DFT results

DFT-PBEsol predicts that AgCuAl$_2$ (P$\bar{6}$m2, #187) (-0.5% (0001) biaxial strain) has a strain normal to the (0001) plane of 0.291 %. SevenNet-0 (machine-learned potential) predicts that HfZrO4 (Cmmm) (remark: without LO-TO splitting) has a highest zone-center phonon frequency of 728 cm-1. DFT-PBEsol gives GdScO3 (P3m1) a formation energy of -3.52 eV/atom. DFT-PBE predicts that CdAlS$_2$Cl (P2/m, #10) has a calculated smallest direct gap of 1.758 eV. DFT-r2SCAN gives Li$_2$Ni$_2$TeO$_6$ (C2/m, #12) a largest spin moment on one atom of 1.660 μB. TPSS predicts that a sheet of ordered W$_{0.5}$Mo$_{0.5}$S$_2$ has a calculated band gap of 1.84 eV. PET-OMat-S (machine-learned potential) predicts that Cr$_5$VC$_4$ (P$\bar{3}$m1, #164) has a volume of 9.8 Å³/atom. DFT-PBE gives Rb2VPAs (Immm) (remark: doubtful: it includes the strain energy of another functional's geometry) a formation energy of -0.11 eV/atom.